formula & space group & method & formation enthalpy [eV atom⁻¹] \\
\hline
Rb$_2$FCl & P4/mmm & DFT-PBEsol & -2.2 \\